Computed values

Q: What does RPBE give for bulk diffusion of W in Ir (remark: the same calculation in r2SCAN missed its lab check)?
A: The E(substitutional W) − E(most stable W state there) is 0.00 eV and the excess energy of the W_Ir–V_Ir defect complex over the most favorable W state there is 1.50 eV.